HSE06 fit to orders run on Ca2Ru2O7 (Fd-3m, no. 227), transition: Néel finished: Curie-Weiss temperature from HSE06 energy mapping = -253 K
HSE06 fit to orders run on RbFe5Ti5F36 (P2/m), transition: Néel finished: Curie-Weiss temperature from HSE06 energy mapping = -220 K